Q: What does scalar-relativistic LDA give for an isolated pair of neutral Ne and Bi atoms (lowest electronic state found, spin-unrestricted) (remark: unlike r2SCAN's)?
A: The N_α − N_β at R = 2 Å is 1.

Task: estimate the RPBE//r2SCAN+rVV10 result for the etch step (*Si)3Si(CH3) + HF(g) + HF(g) → (*Si)2SiF(CH3) + *SiH + HF(g) (HF breaking the Si-Si back bond, with a second HF as the proton's relay) on fully CH3-capped Si(111) (1:1 ratio of CH3 to top-layer Si) (in-plane cell area of 1.15 nm²) (remark: r2SCAN+rVV10 missed its lab check on barriers).
Answer: barrier height ΔE‡ above the adsorbed pre-reaction complex 2.77 eV, barrier height relative to the separated reactants 2.62 eV, transition-state energy relative to the adsorbed products 1.88 eV and overall reaction barrier, taken as the greatest climb from any state to a later one on the energy profile including desorption 2.77 eV

Q: What does r2SCAN give for O-site F in amorphous In-Zn mixed oxide ([In]:[Zn] = 1:3) (charge -1, as a fluoride ion, with two electrons trapped near it, with F bonded to Zn at 2.05 Å, Zn at 2.11 Å, In at 2.40 Å) (remark: a learned potential made the glass; in a larger cell the conduction band may take its electrons)?
A: The highest harmonic vibrational frequency of the defect atoms (host fixed) is 317 cm-1 and the AIM charge q(F) of that atom is -0.81 e.

Q: What does scalar-relativistic r2SCAN give for an isolated pair of neutral B and I atoms (lowest electronic state found)?
A: The HOMO eigenvalue at an interatomic distance of 0.2 Å is -2.20 eV, the HOMO eigenvalue at an interatomic distance of 0.25 Å is -3.07 eV, the HOMO eigenvalue at an interatomic distance of 0.3 Å is -2.80 eV, the HOMO eigenvalue at an interatomic distance of 0.35 Å is -1.74 eV, the HOMO eigenvalue at an interatomic distance of 0.4 Å is -2.76 eV and the HOMO eigenvalue at an interatomic distance of 0.45 Å is -2.11 eV.

Q: What does rev-vdW-DF2//r2SCAN+rVV10 give for the reaction [C11H19O2]* + Ru(tmm)(CO)3 → [C11H19O2]Ru(tmm)(CO)2* + CO (Ru(tmm)(CO)3 = tricarbonyl(trimethylenemethane)ruthenium) at a full inhibitor layer of 2,2,6,6-tetramethyl-3,5-heptanedione (enol) (bound by Hthd → C11H19O2* + ½ H2; 1.3 per nm²) on clean Cu(111) surface (supercell area of 1.48 nm²) (remark: not checked against measurements; from a constrained structure, not a true saddle)?
A: The TS energy relative to separated reactants is 1.68 eV and the barrier height measured from the adsorbed state is 1.78 eV.

Task: estimate the r2SCAN result for elemental rhodium (Fm-3m, no. 225) (relaxed [100] tensile loading at a fixed hydrostatic pressure of 8 GPa, with the pressurized crystal as the stress and strain reference) (remark: run without spin, though a magnetic state lies lower at the highest stress; past the first instability in r2SCAN).
Answer: true tensile stress σ at ε = 27.5% 42.1 GPa, true tensile stress σ at ε = 30% 42.6 GPa, true tensile stress σ at ε = 32.5% 42.7 GPa, true tensile stress σ at ε = 35% 42.6 GPa, true tensile stress σ at ε = 37.5% 42.1 GPa and true tensile stress σ at ε = 40% 41.4 GPa

Q: What does HSE06 give for interstitial Ti in monoclinic HfO2 (P21/c) (net spin 1 μB at charge +3 and 0 μB at charge +2) (remark: the spin is unsure; the host also self-traps holes; such barriers missed their lab check, and real ones can be far lower)?
A: The classical hole capture barrier at charge +2 from the configuration coordinate diagram is 1.94 eV and the Marcus activation energy for hole capture by the defect in charge state +2 is 1.33 eV.

Q: What does r2SCAN-D4//PBE0-D3(BJ) give for the gas-phase reaction ZnMe2(OMe2) → ZnMe2 + Me2O (remark: not checked against measurements)?
A: The bond dissociation enthalpy at 298 K is 24.4 kJ/mol.

Q: What does LDA give for wurtzite AlN with 4.17% Gd on the cation sublattice (σ = 0, single SQS configuration, Al46Gd2N48)?
A: The ε_⊥^S (static, E ⊥ c) is 8.49 and the ε_33^S (static) is 10.07.

Q: What does r2SCAN+rVV10 give for the reaction Si-O + H2O → Si-OH + H-O of one molecule with one Si-O bond in P-doped silica glass (PSG, atomic P/Si = 1/8, Si32P4O74 supercell) (at one 1.65 Å bond selected for low product energy, attacked Si coordinated by 4 O, leaving O by 1 P and 1 Si, Si–O–P angle 130°) (remark: the glass is a bond-switching model; rough, as the saddle's unstable mode wasn't resolved)?
A: The zero-point energy correction to the transition-state energy relative to the free gas and the empty glass is 0.02 eV.

Task: estimate the ωB97M-V//ωB97X-D3(BJ) result for the reactant complex of the gas-phase reaction CH3CH2OH + Si(OH)3(Si(OH)3) → SiH(OH)3 + Si(OH)3(OCH2CH3) (singlet; second reactant: a molecular model of an oxygen vacancy, which is an Si-Si bond; surface modeled: silica) (remark: not checked against measurements).
Answer: enthalpy change from the free reactants at 298 K -45.4 kJ/mol

Task: estimate the HSE06 result for the Ni_Al defect in ordered In0.125Al0.875N (Cm, no. 8) (alloy with ordered site occupancy, 2a crystallographic site with 4 adjacent nitrogen atoms, 1.91 Å away on average) (remark: this method missed its lab check).
Answer: most positive stable charge state 1 e